First-principles data

| Formula | Space group | Method | AFQMC atomization energy per atom [eV atom⁻¹] | Proportion of the cohesion energy arising from correlation effects [%] |
|---|---|---|---|---|
| chalcopyrite BeGeAs2 | - | AFQMC on cohesion (with the RPA's size correction) | 3.62 | 46 |
| MgZn2GaN3 | No. 160 | AFQMC on cohesion (with the RPA's size correction) | 3.55 | 52 |
| LiSiBO4 | No. 82 | AFQMC on cohesion (with the RPA's size correction) | 6.18 | 29 |
| AlSiCN | No. 33 | AFQMC on cohesion (with the RPA's size correction) | 6.05 | 33 |
| BiAl(BO3)2 | No. 5 | AFQMC on cohesion (with the RPA's size correction) | 5.94 | 32 |
| Mg2ZnO3 | No. 164 | AFQMC on cohesion (with the RPA's size correction) | 4.66 | 33 |
| Mg3BN3 | P63/mmc | AFQMC on cohesion (with the RPA's size correction) | 4.59 | 35 |
| YAgOTe | No. 129 | AFQMC on cohesion (with the RPA's size correction) | 5.14 | 36 |